Computed values

TM run on HfAuN, (010) film, about 10 Å thick (on the ordered crystal's own axes), with Ag for the outermost Au finished: E_vac − EF = 3.62 eV